DFT results

CuAs₂O₆ in C2/m | Boltzmann equation in the hybrid HSE06 (remark: without scattering by spins) | ratio of maximum to minimum directional lattice thermal conductivity at room temperature from the Boltzmann transport equation with HSE06 2.43 | lowest principal lattice thermal conductivity (LTC) at room temperature from an HSE06 phonon BTE calculation 8.95 W/m·K | HSE06 lattice thermal conductivity κ_lat at room temperature, averaged over x, y and z 16.75 W/m·K
MnGa2S4 in I-4 | Boltzmann equation in the hybrid HSE06 (remark: without scattering by spins) | ratio of maximum to minimum directional lattice thermal conductivity at room temperature from the Boltzmann transport equation with HSE06 1.44 | lowest principal lattice thermal conductivity (LTC) at room temperature from an HSE06 phonon BTE calculation 10.28 W/m·K | HSE06-BTE ⟨κ_l⟩ at room temperature 11.79 W/m·K | HSE06 mean lattice thermal conductivity κ_lat at room temperature including boundary scattering in 50 nm grains 3.9 W/m·K
La₂SnTe in C2/c | Boltzmann equation in the hybrid HSE06 (remark: without scattering by electrons; metallic, and in good metals electrons carry most of the heat; the lattice part leaves out scattering by electrons, so may be too high) | ratio of maximum to minimum directional lattice thermal conductivity at room temperature from the Boltzmann transport equation with HSE06 1.16 | lowest principal lattice thermal conductivity (LTC) at room temperature from an HSE06 phonon BTE calculation 12.14 W/m·K | HSE06-BTE ⟨κ_l⟩ at room temperature 13.20 W/m·K | HSE06 mean lattice thermal conductivity κ_lat at room temperature including boundary scattering in 20 nm grains 4.5 W/m·K
Cu₃ZnV₄O₁₄ in P1 | Boltzmann equation in the hybrid HSE06 (remark: without scattering by spins) | ratio of maximum to minimum directional lattice thermal conductivity at room temperature from the Boltzmann transport equation with HSE06 2.34 | lowest principal lattice thermal conductivity (LTC) at room temperature from an HSE06 phonon BTE calculation 1.00 W/m·K | HSE06-BTE ⟨κ_l⟩ at room temperature 1.80 W/m·K | HSE06 mean lattice thermal conductivity κ_lat at room temperature including boundary scattering in 20 nm grains 1.32 W/m·K
CrTiSbO₆ in P4₂nm | Boltzmann equation in the hybrid HSE06 (remark: without scattering by spins) | ratio of maximum to minimum directional lattice thermal conductivity at room temperature from the Boltzmann transport equation with HSE06 1.11 | lowest principal lattice thermal conductivity (LTC) at room temperature from an HSE06 phonon BTE calculation 19.60 W/m·K | HSE06-BTE ⟨κ_l⟩ at room temperature 20.35 W/m·K | HSE06 mean lattice thermal conductivity κ_lat at room temperature including boundary scattering in 50 nm grains 8.6 W/m·K
ordered Cd₀.₁₂₅Zn₀.₈₇₅O in P3m1 | Boltzmann equation in the hybrid HSE06 | ratio of maximum to minimum directional lattice thermal conductivity at room temperature from the Boltzmann transport equation with HSE06 1.06 | lowest principal lattice thermal conductivity (LTC) at room temperature from an HSE06 phonon BTE calculation 18.95 W/m·K | average fractional linewidth Γ/ω at room temperature from the HSE06 phonon BTE 1.00 % | HSE06 lattice thermal conductivity κ_lat at room temperature, averaged over x, y and z 19.3 W/m·K
Cu(IO3)2 in P21 | Boltzmann equation in the hybrid HSE06 (remark: without scattering by spins) | ratio of maximum to minimum directional lattice thermal conductivity at room temperature from the Boltzmann transport equation with HSE06 1.87 | lowest principal lattice thermal conductivity (LTC) at room temperature from an HSE06 phonon BTE calculation 0.95 W/m·K | HSE06 lattice thermal conductivity κ_lat at room temperature, averaged over x, y and z 1.28 W/m·K
CdSe in P6₃mc | Boltzmann equation in the hybrid HSE06 | ratio of maximum to minimum directional lattice thermal conductivity at room temperature from the Boltzmann transport equation with HSE06 1.20 | lowest principal lattice thermal conductivity (LTC) at room temperature from an HSE06 phonon BTE calculation 6.37 W/m·K | mean relative phonon linewidth at room temperature (HSE06) 2.8 % | HSE06-BTE ⟨κ_l⟩ at room temperature 7.20 W/m·K; vs experimental value: CdSe (hexagonal, P63mc): thermal conductivity = 0.09 W/(cm K)
stannite CuZn₂GaSe₄ | Boltzmann equation in the hybrid HSE06 | ratio of maximum to minimum directional lattice thermal conductivity at room temperature from the Boltzmann transport equation with HSE06 1.13 | lowest principal lattice thermal conductivity (LTC) at room temperature from an HSE06 phonon BTE calculation 8.12 W/m·K | average fractional linewidth Γ/ω at room temperature from the HSE06 phonon BTE 1.42 % | HSE06-BTE ⟨κ_l⟩ at room temperature 8.48 W/m·K | HSE06 mean lattice thermal conductivity κ_lat at room temperature including boundary scattering in 20 nm grains 2.04 W/m·K
FeAlTeO₆ in P3̄1c | Boltzmann equation in the hybrid HSE06 (remark: without scattering by spins) | ratio of maximum to minimum directional lattice thermal conductivity at room temperature from the Boltzmann transport equation with HSE06 1.24 | lowest principal lattice thermal conductivity (LTC) at room temperature from an HSE06 phonon BTE calculation 9.48 W/m·K | HSE06 lattice thermal conductivity κ_lat at room temperature, averaged over x, y and z 11.0 W/m·K
VOF in Pmn2₁ | Boltzmann equation in the hybrid HSE06 (remark: without scattering by spins) | ratio of maximum to minimum directional lattice thermal conductivity at room temperature from the Boltzmann transport equation with HSE06 1.62 | lowest principal lattice thermal conductivity (LTC) at room temperature from an HSE06 phonon BTE calculation 8.96 W/m·K | HSE06 lattice thermal conductivity κ_lat at room temperature, averaged over x, y and z 11.1 W/m·K
Na₃TlFe₂O₆ in C2/m | Boltzmann equation in the hybrid HSE06 (remark: without scattering by spins) | ratio of maximum to minimum directional lattice thermal conductivity at room temperature from the Boltzmann transport equation with HSE06 1.41 | κ_L along the lowest-κ_L direction (HSE06, 300 K) 2.81 W/m·K | HSE06-BTE ⟨κ_l⟩ at room temperature 3.51 W/m·K
Mg₂CdTe₃ in Cc | Boltzmann equation in the hybrid HSE06 | ratio of maximum to minimum directional lattice thermal conductivity at room temperature from the Boltzmann transport equation with HSE06 1.15 | lowest principal lattice thermal conductivity (LTC) at room temperature from an HSE06 phonon BTE calculation 5.03 W/m·K | average fractional linewidth Γ/ω at room temperature from the HSE06 phonon BTE 1.07 % | HSE06 lattice thermal conductivity κ_lat at room temperature, averaged over x, y and z 5.29 W/m·K
NaGd₂Se₃ in Immm | Boltzmann equation in the hybrid HSE06 (remark: without scattering by electrons or spins, k-mesh untested; metallic, and in good metals electrons carry most of the heat; the lattice part leaves out scattering by electrons, so may be too high) | ratio of maximum to minimum directional lattice thermal conductivity at room temperature from the Boltzmann transport equation with HSE06 1.83 | lowest principal lattice thermal conductivity (LTC) at room temperature from an HSE06 phonon BTE calculation 4.65 W/m·K | HSE06 lattice thermal conductivity κ_lat at room temperature, averaged over x, y and z 6.54 W/m·K
Ca₆Al₂O in C2/m | Boltzmann equation in the hybrid HSE06 (remark: without scattering by electrons or spins, k-mesh untested; metallic, and in good metals electrons carry most of the heat; the lattice part leaves out scattering by electrons, so may be too high) | ratio of maximum to minimum directional lattice thermal conductivity at room temperature from the Boltzmann transport equation with HSE06 1.28 | lowest principal lattice thermal conductivity (LTC) at room temperature from an HSE06 phonon BTE calculation 1.61 W/m·K | HSE06 lattice thermal conductivity κ_lat at room temperature, averaged over x, y and z 1.76 W/m·K
Ca₂La₂In₂N in I4₁/amd | Boltzmann equation in the hybrid HSE06 (remark: without scattering by electrons; metallic, and in good metals electrons carry most of the heat; the lattice part leaves out scattering by electrons, so may be too high) | ratio of maximum to minimum directional lattice thermal conductivity at room temperature from the Boltzmann transport equation with HSE06 1.35 | lowest principal lattice thermal conductivity (LTC) at room temperature from an HSE06 phonon BTE calculation 1.46 W/m·K | HSE06 lattice thermal conductivity κ_lat at room temperature, averaged over x, y and z 1.8 W/m·K
NiTiTeO6 in P-31c | Boltzmann equation in the hybrid HSE06 (remark: without scattering by spins) | ratio of maximum to minimum directional lattice thermal conductivity at room temperature from the Boltzmann transport equation with HSE06 1.25 | lowest principal lattice thermal conductivity (LTC) at room temperature from an HSE06 phonon BTE calculation 5.12 W/m·K | HSE06-BTE ⟨κ_l⟩ at room temperature 5.97 W/m·K | HSE06 mean lattice thermal conductivity κ_lat at room temperature including boundary scattering in 50 nm grains 3.7 W/m·K
SrBi2O6 in P-31m | Boltzmann equation in the hybrid HSE06 | ratio of maximum to minimum directional lattice thermal conductivity at room temperature from the Boltzmann transport equation with HSE06 2.20 | lowest principal lattice thermal conductivity (LTC) at room temperature from an HSE06 phonon BTE calculation 3.48 W/m·K | mean relative phonon linewidth at room temperature (HSE06) 1.4 % | HSE06-BTE ⟨κ_l⟩ at room temperature 6.26 W/m·K
AgIn3Sb2Te2 in P-4m2 | Boltzmann equation in the hybrid HSE06 (remark: k-mesh untested) | ratio of maximum to minimum directional lattice thermal conductivity at room temperature from the Boltzmann transport equation with HSE06 1.63 | lowest principal lattice thermal conductivity (LTC) at room temperature from an HSE06 phonon BTE calculation 2.37 W/m·K | HSE06 lattice thermal conductivity κ_lat at room temperature, averaged over x, y and z 3.37 W/m·K
Ge2Te3 in P-31m | Boltzmann equation in the hybrid HSE06+D3 (remark: without scattering by electrons) | ratio of maximum to minimum directional lattice thermal conductivity at room temperature from the Boltzmann transport equation with HSE06 1.38 | lowest principal lattice thermal conductivity (LTC) at room temperature from an HSE06 phonon BTE calculation 1.55 W/m·K | HSE06-BTE ⟨κ_l⟩ at room temperature 1.93 W/m·K | HSE06 mean lattice thermal conductivity κ_lat at room temperature including boundary scattering in 20 nm grains 0.957 W/m·K
Dy₃Cu₃Sb₄ in I4̄3d | Boltzmann equation in the hybrid HSE06 | ratio of maximum to minimum directional lattice thermal conductivity at room temperature from the Boltzmann transport equation with HSE06 1.00 | lowest principal lattice thermal conductivity (LTC) at room temperature from an HSE06 phonon BTE calculation 2.12 W/m·K | mean relative phonon linewidth at room temperature (HSE06) 1.2 % | HSE06-BTE ⟨κ_l⟩ at room temperature 2.12 W/m·K
SrAlGeF in P4/nmm | Boltzmann equation in the hybrid HSE06 (remark: without scattering by electrons; metallic, and in good metals electrons carry most of the heat; the lattice part leaves out scattering by electrons, so may be too high) | ratio of maximum to minimum directional lattice thermal conductivity at room temperature from the Boltzmann transport equation with HSE06 2.64 | lowest principal lattice thermal conductivity (LTC) at room temperature from an HSE06 phonon BTE calculation 2.66 W/m·K | HSE06-BTE ⟨κ_l⟩ at room temperature 5.56 W/m·K | HSE06 mean lattice thermal conductivity κ_lat at room temperature including boundary scattering in 20 nm grains 2.91 W/m·K
orthorhombic Ca₃Mn₂O₇ in Cmc2₁ | Boltzmann equation in the hybrid HSE06 (remark: without scattering by spins) | ratio of maximum to minimum directional lattice thermal conductivity at room temperature from the Boltzmann transport equation with HSE06 1.21 | lowest principal lattice thermal conductivity (LTC) at room temperature from an HSE06 phonon BTE calculation 4.21 W/m·K | HSE06-BTE ⟨κ_l⟩ at room temperature 4.65 W/m·K | HSE06 mean lattice thermal conductivity κ_lat at room temperature including boundary scattering in 50 nm grains 3 W/m·K
spinel Ni₂GeO₄ | Boltzmann equation in the hybrid HSE06 (remark: without scattering by spins) | ratio of maximum to minimum directional lattice thermal conductivity at room temperature from the Boltzmann transport equation with HSE06 1.00 | lowest principal lattice thermal conductivity (LTC) at room temperature from an HSE06 phonon BTE calculation 34.67 W/m·K | HSE06-BTE ⟨κ_l⟩ at room temperature 34.67 W/m·K